Simulation summary

When polar orthorhombic (Pca21) HfO$_2$ with N on 3.12% of the anion sites and compensating vacancies on 1.56% of the O sites (fully relaxed Hf$_{32}$O$_{61}$N$_2$ supercell) is calculated with HSE06 on r²SCAN+rVV10 geometries (remark: not checked against measurements), the computed band gap (counting any defect levels) is 4.80 eV. When monoclinic (P21/c) HfO2 (clamped to the polar phase's (101) plane at +1% biaxial strain, in its own lowest orientation) is calculated with HSE06 on r²SCAN+rVV10 geometries (remark: not checked against measurements; the monoclinic phase is strongly distorted), the computed band gap is 6.41 eV. We ran HSE06 on r²SCAN+rVV10 geometries on monoclinic (P21/c) ZrO2 with Gd on 12.5% of the cation sites, Si on 6.25% of the cation sites and compensating vacancies on 3.12% of the O sites (stress-free, one quasi-random Zr26Gd4Si2O62 cell) (remark: not checked against measurements; 4f levels left out) and found that its computed band gap (counting any defect levels) is 5.27 eV. We ran HSE06 on r²SCAN+rVV10 geometries on polar orthorhombic Hf$_{0.5}$Zr$_{0.5}$O$_2$ (space group 29) with a cation-site Ti fraction of 3.12% (σ = 0, Zr$_{16}$Hf$_{15}$TiO$_{64}$ SQS (one configuration), homogeneous P reversal through Pbcm, O anions traversing the metal planes) and found that its computed band gap (at the transition state) is 4.79 eV. When the tetragonal (P42/nmc) phase of Hf$_{0.5}$Zr$_{0.5}$O$_2$ doped with Ba on 6.25% of cation sites, with 3.12% of the O sites vacant for charge compensation (in-plane cell vectors of the polar phase's (001) plane scaled by +2% biaxial strain, own orientation of lowest energy, one special quasi-random Hf$_{15}$Zr$_{15}$Ba$_2$O$_{62}$ cell) is calculated with HSE06 on r²SCAN+rVV10 geometries (remark: not checked against measurements; the tetragonal cell is distorted, and is tetragonal only on average), the computed band gap (counting any defect levels) is 5.56 eV. When perovskite NaTaO3 ((001) film at 0% biaxial strain, space group Pnma) is calculated with DD-PBE0 on r²SCAN+rVV10 geometries (remark: not checked against measurements), the computed band gap is 4.52 eV. We ran HSE06 on r²SCAN+rVV10 geometries on TiO$_2$ in the rutile structure with Mg on 1 of the Ti sites and H on 2 of the interstitial sites in 16 formula units (lowest-energy config. found, stress = 0, SG P$\bar{1}$) (remark: not checked against measurements; the rutile cell can't hold a distortion that may lower it) and found that its computed band gap is 3.61 eV. When wurtzite-type AlN with indium substituted on 33.3% of the cation sites ((0001) film, +3% epitaxial strain, one Al$_{32}$In$_{16}$N$_{48}$ SQS supercell) is calculated with HSE06 on r²SCAN+rVV10 geometries (remark: this method missed its lab check), the computed band gap (counting any defect levels) is 2.92 eV. When HfO$_2$ (polar orthorhombic, No. 29) doped with Gd and Nb on 6.25% and 6.25% of the cation sites respectively (zero stress, single Hf$_{28}$Gd$_2$Nb$_2$O$_{64}$ SQS cell, homogeneous polarization switching with polar and spacer layers interchanged) is calculated with HSE06 on r²SCAN+rVV10 geometries (remark: another path to the same state is lower; 4f levels left out), the computed band gap (at the transition state) is 5.07 eV. When Y+P co-substituted Hf$_{0.5}$Zr$_{0.5}$O$_2$ with the tetragonal P42/nmc structure (cation-site fractions: 9.38% Y, 9.38% P) (0 GPa, Hf$_{13}$Zr$_{13}$Y$_3$P$_3$O$_{64}$ quasirandom supercell, single configuration) is calculated with hybrid DFT (HSE06) (remark: not checked against measurements; the tetragonal cell is distorted, and is tetragonal only on average), the computed band gap (counting any defect levels) is 5.68 eV. When wurtzite-type Al$_{0.67}$Sc$_{0.33}$N with yttrium substituted on 16.7% of the cation sites ((0001) film, -2% epitaxial strain, one Al$_{24}$Sc$_{16}$Y$_8$N$_{48}$ SQS supercell) is calculated with HSE06 on r²SCAN+rVV10 geometries (remark: this method missed its lab check), the computed band gap (counting any defect levels) is 4.08 eV. When polar orthorhombic HfO$_2$ (space group 29) with a cation-site Ce fraction of 25% (0 GPa, Hf$_{24}$Ce$_8$O$_{64}$ quasirandom supercell, single configuration) is calculated with DFT (r2SCAN) (remark: not checked against measurements), the computed band gap (counting any defect levels) is 2.18 eV. When wurtzite Zn$_{0.67}$Mg$_{0.33}$O with Li on 4.17% of the cation sites and compensating vacancies on 2.08% of the O sites (0 GPa, Zn$_{30}$Mg$_{16}$Li$_2$O$_{47}$ quasirandom supercell, single configuration) is calculated with DFT (r2SCAN) (remark: the same calculation in HSE06 missed its lab check), the computed band gap (counting any defect levels) is 1.99 eV. When Al$_{0.67}$Sc$_{0.33}$N in the sodium chloride structure with Mg occupying 2.08% of the cation positions and O occupying 2.08% of the anion positions (0 GPa, Al$_{31}$Sc$_{16}$MgN$_{47}$O quasirandom supercell, single configuration) is calculated with DFT (r2SCAN) (remark: the same calculation in HSE06 missed its lab check), the computed band gap (counting any defect levels) is 1.82 eV. When layered hexagonal (held flat) AlN with Lu on 8.33% of the cation sites (clamped to the wurtzite phase's (0001) plane at -1% biaxial strain, one quasi-random Al44Lu4N48 cell) is calculated with HSE06 on r²SCAN+rVV10 geometries (remark: this method missed its lab check), the computed band gap (counting any defect levels) is 4.05 eV. When polar o-phase HfO$_2$ with Zr on 25% of cation sites, the dopants occupying neighbouring cation planes one after another, perpendicular to the Pca2_1 c axis (fully relaxed Hf$_{24}$Zr$_8$O$_{64}$ supercell) is calculated with HSE06 on r²SCAN+rVV10 geometries, the computed band gap (counting any defect levels) is 5.73 eV. We ran DFT (LDA) on the tetragonal (P42/nmc) phase of ZrO$_2$ doped with In on 6.25% of cation sites, with 1.56% of the O sites vacant for charge compensation (in-plane cell vectors of the polar phase's (111) plane scaled by +2% biaxial strain, own orientation of lowest energy, one special quasi-random Zr$_{30}$In$_2$O$_{63}$ cell) (remark: not checked against measurements; the tetragonal cell is distorted, and is tetragonal only on average) and found that its computed band gap (counting any defect levels) is 3.53 eV. When calcium and silicon co-doped GaN, hexagonal BN-like polymorph with planarity enforced, 12.5% and 12.5% of cation sites respectively (0 GPa, Ga$_{36}$Ca$_6$Si$_6$N$_{48}$ quasirandom supercell, single configuration) is calculated with DFT (PBEsol) (remark: the same calculation in HSE06 missed its lab check), the computed band gap (counting any defect levels) is 1.20 eV. When cerium-doped ZrO$_2$, monoclinic P21/c polymorph, 6.25% cation-site doping (in-plane cell vectors of the polar phase's (111) plane scaled by +3% biaxial strain, own orientation of lowest energy, one special quasi-random Zr$_{30}$Ce$_2$O$_{64}$ cell) is calculated with HSE06 on r²SCAN+rVV10 geometries (remark: not checked against measurements), the computed band gap (counting any defect levels) is 4.18 eV. We ran HSE06 on r²SCAN+rVV10 geometries on HfO$_2$:Sr (Pca2₁, 3.12% cation-site substitution, 1.56% of O sites vacant for charge balance) ((001) film, -3% biaxial strain, one Hf$_{31}$SrO$_{63}$ SQS, lowest-barrier unconstrained switching path found, 32 f.u.) and found that its computed band gap (at the transition state) is 5.73 eV. When tetragonal (P42/nmc) HfO2 with Pb on 6.25% of the cation sites and compensating vacancies on 3.12% of the O sites (stress-free, one quasi-random Hf30Pb2O62 cell) is calculated with DFT (PBEsol) (remark: not checked against measurements; the tetragonal cell is distorted, and is tetragonal only on average), the computed band gap (counting any defect levels) is 3.48 eV. When P42/nmc Hf$_{0.5}$Zr$_{0.5}$O$_2$ containing 1.56% uncompensated V_O per O site (in-plane cell vectors of the polar phase's (111) plane scaled by +2% biaxial strain, own orientation of lowest energy, one special quasi-random Hf$_{16}$Zr$_{16}$O$_{63}$ cell) is calculated with HSE06 on r²SCAN+rVV10 geometries (remark: not checked against measurements; the tetragonal cell is distorted, and is tetragonal only on average), the computed band gap (counting any defect levels) is 2.19 eV. When the tetragonal (P42/nmc) phase of ZrO$_2$ doped with Gd on 6.25% of cation sites, with 1.56% of the O sites vacant for charge compensation (in-plane cell vectors of the polar phase's (111) plane scaled by -3% biaxial strain, own orientation of lowest energy, one special quasi-random Zr$_{30}$Gd$_2$O$_{63}$ cell) is calculated with DFT (LDA) (remark: not checked against measurements; the tetragonal cell is distorted, and is tetragonal only on average; 4f levels left out), the computed band gap (counting any defect levels) is 3.95 eV. We ran r²SCAN+rVV10 on zinc blende GaN with Si on 6.25% of the cation sites and compensating vacancies on 2.08% of the cation sites (stress-free, one quasi-random Ga44Si3N48 cell) (remark: the same calculation in HSE06 missed its lab check) and found that its computed band gap (counting any defect levels) is 1.38 eV.